Simulation summary

| compound | functional | interatomic distance R(Ti-H) of the newly created bond in the first product [Å] | Mayer's bond order for the new titanium-hydrogen bond in the first-listed product | Hirshfeld atomic charge of titanium in product 1 [e] | Al-Cl distance (new bond, second product) [Å] | Mayer bond order (MBO) of the newly formed Al–Cl bond in the second product | Hirshfeld charge on Al in the second product [e] |
|---|---|---|---|---|---|---|---|
| TiH3Cl + AlH3 → TiH4 + AlH2Cl (gas-phase ligand exchange) | ωB97X-D3(BJ) | 1.69 | 0.97 | 0.57 | 2.10 | 1.18 | 0.52 |